First-principles data

optB88-vdW//rev-vdW-DF2 run on AlCl* + H* → Al* + HCl* on Al/Ni-terminated NiAl(110) (remark: the same calculation in rev-vdW-DF2 missed its lab check) finished: activation energy Ea (reference: reactants adsorbed separately) = 2.21 eV
r2SCAN+rVV10 run on a free-standing (211) film of 5 cation layers cut from antipolar orthorhombic (Pbca) ZrO2, indexed on a 10.1 × 5.3 × 5.1 Å cell, at -1.5% biaxial strain, bare (remark: this method missed its lab check) finished: deviation of the cation interplanar spacing d_1,2 from its bulk value (planes indexed from the surface, averaged over the two film surfaces) = 0.5 %, deviation of the cation interplanar spacing d_2,3 from its bulk value (planes indexed from the surface, averaged over the two film surfaces) = 0.2 %
B2GP-PLYP-D3(BJ)//ωB97X-D3(BJ) run on gas-phase ion-pair formation e⁻ + MoCpMe2 → MoCpMe⁺ + CH3⁻ + e⁻ (remark: not checked against measurements; a ground state's spin is unsure) finished: 0 K thermochemical threshold energy = 8.47 eV
r2SCAN meta-GGA run on 4H-silicon carbide, Ti-on-Si substitution neighboring the O interstitial (Ti_Si–O_i), 4H polytype, charge 0, Cs symmetry, local vibrational mode: the 2nd highest of 2, in a phonon gap (remark: its lab check passed, but had no case like this; the structure may be metastable in r2SCAN) finished: harmonic wavenumber = 681 cm-1, harmonic wavenumber after ¹⁶O → ¹⁸O isotopic substitution of the defect's oxygen = 674 cm-1, harmonic LVM frequency ω with ¹³C instead of ¹²C at one C neighbor 1.40 Å from the defect O atom = 670 cm-1
optB88-vdW//r2SCAN+rVV10 run on bare Mo(110) surface, reaction [C5H4N]* + Hf(NMe2)4 → NMe2* + [C5H4N]Hf(NMe2)3* (Hf(NMe2)4 = tetrakis(dimethylamido)hafnium) at a full inhibitor layer of pyridine (bound by pyridine → C5H4N* + ½ H2; 4.6 per nm²), less one molecule per cell,, A = 1.54 nm² per cell (remark: not checked against measurements; from a constrained structure, not a true saddle) finished: energy of the transition state with respect to the separated reactants = 0.78 eV, surface reaction barrier starting from the adsorbed state = 1.58 eV
PBEsol on HSE06 geometries run on AlN (aluminum nitride), H interstitial neighboring the H interstitial (H_i–H_i), charge -1, spin 1/2, about C3v symmetry, nucleus: N with 4 Al at 1.84 to 1.92 Å, 2.14 Å from the atom with the most spin, mean of 3 alike (remark: this charge is never the stable one) finished: isotropic hyperfine parameter A_iso of ¹⁴N = 18.7 MHz, dipolar hyperfine coupling T of ¹⁴N (A∥ = A_iso + 2T) = 4.70 MHz, ¹⁴N NQCC = -0.44 MHz, ∫(ρ↑ − ρ↓) dV over the atom's Voronoi cell = 0.089 electrons
optB88-vdW//rev-vdW-DF2 run on dissociation of adsorbed WOI into adsorbed WO and I on W(110) (remark: this method puts whole depositions too far uphill) finished: ΔE of reaction with adsorbates at infinite separation = 0.35 eV
B2GP-PLYP-D3(BJ)//ωB97X-D3(BJ) run on gas-phase dissociative electron attachment e⁻ + SnH3(tBu) → SnH3 + tBu⁻ (remark: not checked against measurements) finished: 0 K thermochemical threshold energy = 2.68 eV
optB88-vdW//rev-vdW-DF2 run on the reaction SiBrCH3* → CH3* + SiBr* on Si-terminated tetragonal WSi2(112) (remark: the same calculation in rev-vdW-DF2 missed its lab check; a much lower path may exist) finished: activation energy (Ea) relative to the adsorbed reactant state = 1.44 eV
r2SCAN+rVV10 run on a shorted capacitor of wurtzite Al0.75Sc0.25N (0001) between C-ended TaC(111) electrodes, 8 cation planes thick, ordered alloy with zigzag chains of the rarer cation, rock-salt TaC strained to fit the film, abrupt single-domain model (remark: not checked against measurements) finished: out-of-plane polarization at the film center normalized to the bulk value = 103 %
ωB97M(2)//PBE0-D3(BJ) run on gas-phase reaction SnH2(NMe2)2 → SnH2(NMe2) + NMe2 (remark: not checked against measurements) finished: bond dissociation enthalpy at 298 K = 252.3 kJ/mol
transition-state theory on ωB97M-V//PBE0-D3(BJ) run on gas-phase reaction CrO2Cl2 + HF → CrO2FCl + HCl (remark: not checked against measurements; the barrier from the reactants' complex may be much higher) finished: log10 k_eff (s⁻¹) per molecule at 100 Pa co-reactant pressure and 200 °C = -5.3, log10 k_eff (s⁻¹) per molecule at 100 Pa co-reactant pressure and 300 °C = -3.9, log10 k_eff (s⁻¹) per molecule at 100 Pa co-reactant pressure and 400 °C = -2.9